Task: estimate the DD-PBE0 on HSE06 geometries result for beryllium replacing carbon (Be(C)) in 4H-carborundum (4H polytype, charge +1, spin 3/2, on the quasi-cubic site of C, about C3v symmetry, nucleus: Be with 4 Si at 2.10 to 2.11 Å, part of the defect and with the most spin) (remark: this charge is never the stable one).
Answer: isotropic ⁹Be hyperfine coupling a -6.67 MHz, axial ⁹Be hyperfine coupling b (A∥ = a + 2b) -0.08 MHz, quadrupole coupling eQVzz/h of ⁹Be 0.03 MHz and net spin on the atom (in its Voronoi cell) 0.954 electrons

Q: What does r2SCAN on HSE06 geometries give for Be on Ga's site next to F on O's site in β-Ga2O3 (C2/m) (charge +1, spin 1/2, on the Ga site with 4 O at a mean 1.84 Å and the O site with 3 Ga at a mean 1.91 Å, about C1 symmetry, nucleus: Be with 3 O at 1.59 to 1.74 Å and 1 F at 1.71 Å, part of the defect, 1.74 Å from the atom with the most spin)?
A: The isotropic ⁹Be hyperfine coupling a is 2.63 MHz, the axial ⁹Be hyperfine coupling b (A∥ = a + 2b) is -1.05 MHz, the quadrupole coupling eQVzz/h of ⁹Be is -0.87 MHz and the net spin on the atom (in its Voronoi cell) is -0.006 electrons.

Task: estimate the r2SCAN on HSE06 geometries result for the beryllium–carbon complex (Be(Al)–C(N)) in aluminium nitride (charge -1, spin 1/2, about C3v symmetry, nucleus: Be with 3 N at 1.77 Å, part of the defect, 2.2 Å from the atom with the most spin).
Answer: isotropic ⁹Be hyperfine coupling a -0.43 MHz, axial ⁹Be hyperfine coupling b (A∥ = a + 2b) -2.19 MHz, quadrupole coupling eQVzz/h of ⁹Be 1.30 MHz and net spin on the atom (in its Voronoi cell) 0.087 electrons

Q: What does PBEsol on HSE06 geometries give for the beryllium–carbon complex (Be(C)–C(i)) in diamond (carbon) (charge -1, spin 1/2, about C1 symmetry, nucleus: Be with 5 C at 1.59 to 1.82 Å, part of the defect, 1.59 Å from the atom with the most spin) (remark: this charge is never the stable one)?
A: The isotropic ⁹Be hyperfine coupling a is 2.09 MHz, the axial ⁹Be hyperfine coupling b (A∥ = a + 2b) is -0.78 MHz, the quadrupole coupling eQVzz/h of ⁹Be is 1.17 MHz and the net spin on the atom (in its Voronoi cell) is 0.014 electrons.